Simulation summary

HSE06-D3(BJ)//r²SCAN+rVV10 gives the reaction O-H* + AlMe2(OiPr) → O-AlMe2* + iPrOH (AlMe2(OiPr) = isopropoxodimethylaluminium) on amorphous Al2O3 surface bearing 7.2 OH groups per nm² (simulation cell cross-section 1.11 nm²) (remark: r2SCAN+rVV10 missed its lab check on barriers; an unconfirmed saddle; includes a surface proton's move; one patch of a glass that a learned potential made; the slab has a lower form) an activation barrier relative to the adsorbed state of 0.25 eV.

scalar-relativistic Hartree-Fock gives an isolated pair of neutral Sc and Re atoms (lowest electronic state found, relative to the separate atoms) (remark: not checked against measurements) an interaction potential at an internuclear distance of 0.7 Å of 651.9 eV, an interaction potential at an internuclear distance of 0.8 Å of 381.2 eV and an interaction potential at an internuclear distance of 0.9 Å of 227.4 eV.

transition-state theory on rev-vdW-DF2//r²SCAN+rVV10 gives the reaction PH2C(CH3)3(g) → PHC(CH3)3* + H* (dissociative adsorption; PHC(CH3)3 goes to the In atom and H to the P atom) at two bonded surface atoms (bare In and bare P) on clean (110) InP (slab area 1.47 nm² per cell) (remark: r2SCAN+rVV10 missed its lab check on barriers) a base-10 logarithm of the forward reaction rate constant (s⁻¹) from the adsorbed complex at 400 °C of 4.1, a base-10 logarithm of the forward reaction rate constant (s⁻¹) from the adsorbed complex at 550 °C of 5.8 and a base-10 logarithm of the forward reaction rate constant (s⁻¹) from the adsorbed complex at 700 °C of 6.9.

HSE06-D3(BJ) on r²SCAN+rVV10 geometries gives monolayer WSSe (Se-W-S from bottom to top) on monolayer MoSe2 with AbA CbC stacking (stacking listed bottom to top, anions in uppercase, layers strained to a common in-plane lattice constant) (remark: not checked against measurements) an electrostatic potential difference (vacuum above minus vacuum below) of -705.1 mV.

PBE0-D3(BJ)//ωB97X-D3(BJ) gives the gas-phase dissociative electron attachment e⁻ + Sb(vinyl)3 → Sb(vinyl)2 + C2H3⁻ (remark: not checked against measurements) a 0 K thermochemical limit for the reaction of 2.08 eV.

optB88-vdW//r²SCAN+rVV10 predicts that the reaction HfCp(NMe2)3 → Hf(C5H5)(NMe2)2* + NMe2* (HfCp(NMe2)3 = (cyclopentadienyl)tris(dimethylamido)hafnium) at a full inhibitor layer of 1-hexyne (bound by BuCCH → C6H9* + ½ H2; 6.3 per nm²) on bare ruthenium(0001) (simulation cell cross-section 1.57 nm²) (remark: not checked against measurements; a surface atom is drawn up, over an unknown barrier; from a constrained structure, not a true saddle) has an ETS relative to the separated reactants of 8.59 eV, an activation barrier relative to the adsorbed state of 9.39 eV and a shift of the transition-state energy by the inhibitor, inhibited less uninhibited surface, each at its best site of 10.29 eV.

r2SCAN meta-GGA gives a periodically ordered alloy containing 1 S_N per 8 N lattice sites in aluminum nitride in P6_3mc (wurtzite-type, uncharged Al8N7S cell in space group P3m1, [0001] tensile loading with all other stresses relaxed to zero) (remark: run without spin, though a magnetic state lies lower at the highest stress) a volume change at 12.5% tensile strain of 9.3 %, a volume change at 13.1% tensile strain of 9.9 % and a volume change at 15% tensile strain of 12.4 %.

HSE06 + one-dimensional multiphonon theory gives W on Sn's site in rutile SnO2 in P42/mnm (net spin 0 μB at charge +2 and 1 μB at charge +1) (remark: such values missed their lab check badly, and real capture can be far faster) an electron capture cross section by direct multiphonon emission at 300 K for the defect in charge state +2 of 1.2e-13 cm², an electron capture cross section by direct multiphonon emission at 150 K for the defect in charge state +2 of 2.6e-13 cm², an electron capture cross section by direct multiphonon emission at 450 K for the defect in charge state +2 of 6.7e-14 cm², an electron capture coefficient Cn at 300 K by direct multiphonon capture, initial charge state +2 of 2.8e-06 cm³/s and an Eσ for electron capture near 300 K, initial charge state q = +2 of -0.03 eV.

ωB97M-V//ωB97X-D3(BJ) gives gaseous MoH2Cl2⁺ (rearranged, cation of: dichlorodihydridomolybdenum) (remark: a ground state's spin is unsure) a lowest-energy spin multiplicity of 4.

r²SCAN ΔSCF on r²SCAN+rVV10 geometries predicts that a W atom (in F5W; bonded to 5 F, and to Co of the surface) of reacted WF6 (split into F5W (on Co and Si) and F (on Si)) on bare CoSi2(111), ending in a Si-Co-Si trilayer (coverage 0.91 per nm²) (remark: not checked against measurements; other products may be lower; less sure for a transition metal in a compound) has a shift in W 4f7/2 core ionisation energy (binding energy plus adsorbate-free surface work function) relative to tungsten attached to 6 F in WF6 gas of -6.81 eV, an initial-state contribution to ΔCEBE(W 4f7/2) w.r.t. W bonded to 6 F in an isolated WF6 molecule, with the work function φ of the adsorbate-free slab added of -2.34 eV and a core-hole relaxation component of the tungsten 4f7/2 binding energy shift relative to W bonded to 6 F in an isolated WF6 molecule, vacuum-aligned by adding the work function of the adsorbate-free slab of -4.47 eV.

PBE0-D3(BJ) gives the gas-phase reaction PtMe2(cod) + SiH4 → PtHMe(cod) + SiH3Me (cod: 1,5-cyclooctadiene) (remark: not checked against measurements) a ΔH(298 K) of reaction of -36.4 kJ/mol and a reaction entropy ΔSr (298 K, 1 bar) of 24 J/(mol K).

r²SCAN ΔSCF on r²SCAN+rVV10 geometries gives a C atom (in C3H9Si; bonded to 3 H and Si, and to Ti of the surface) of reacted SiHMe3 (split into C3H9Si (on Si and Ti) and H (on Si and Ti)) on clean (001) face of TiSi2 in the C54 structure (coverage 0.64 × 10¹⁴ cm⁻²) (remark: not checked against measurements; the thin slab distorts; the surface is metastable, as it has a lower form; other products may be lower) a core-level C 1s binding-energy shift (relative to C bonded to 3 H and Si in gaseous SiHMe3, after adding the adsorbate-free surface's work function) of -1.54 eV, an initial-state part of the C 1s shift (relative to C bonded to 3 H and Si in gaseous SiHMe3, after adding the adsorbate-free surface's work function) of 1.05 eV and a final-state (screening) part of the C 1s shift (relative to C bonded to 3 H and Si in gaseous SiHMe3, after adding the adsorbate-free surface's work function) of -2.59 eV.